Crystal, Symmetry, Method, Remark, net magnetic moment μ [μB/atom]
Ba3CaSr2Fe2O12, P-4, DFT-r2SCAN, doubtful, 0.40